Calculated properties

With r²SCAN, we obtain for Sb on the Si site at the (114)[1-10] symmetric tilt grain boundary in C11b WSi2 (areal solute density 1/0.82 nm⁻²) (remark: not checked against measurements) a min E_seg vs. substitutional solute in bulk WSi2 (E_seg < 0: segregation favored) of -1.03 eV.